{"formula": "Ti6NiZn5", "sg": "Immm, #71", "xc": "r2SCAN", "largest spin magnetic moment in an atom-centered sphere [Bohr magnetons]": 0.79}
{"formula": "NbWMn4", "sg": "F-43m", "xc": "r2SCAN", "largest spin magnetic moment in an atom-centered sphere [Bohr magnetons]": 2.89, "E(best non-AM order) − E(best AM order) [meV per magnetic atom]": -2.5}
{"formula": "Mn4ZnGeN2", "sg": "P-6m2, #187", "xc": "r2SCAN", "largest spin magnetic moment in an atom-centered sphere [Bohr magnetons]": 3.22, "E(best non-AM order) − E(best AM order) [meV per magnetic atom]": -160}
{"formula": "Ba4AmRu3O12", "sg": "C2/m, #12", "xc": "r2SCAN", "largest spin magnetic moment in an atom-centered sphere [Bohr magnetons]": 4.81}
{"formula": "Cm6TeO12", "sg": "R-3", "xc": "r2SCAN", "largest spin magnetic moment in an atom-centered sphere [Bohr magnetons]": 6.30}
{"formula": "GaCrTe3", "sg": "P2_1/m, #11", "xc": "r2SCAN+rVV10", "largest spin magnetic moment in an atom-centered sphere [Bohr magnetons]": 3.18}
{"formula": "KTlFe2Cl8", "sg": "C2/m", "xc": "r2SCAN+U+rVV10", "largest spin magnetic moment in an atom-centered sphere [Bohr magnetons]": 3.90}
{"formula": "Li5IrO5", "sg": "C2/m", "xc": "r2SCAN", "largest spin magnetic moment in an atom-centered sphere [Bohr magnetons]": 0.85}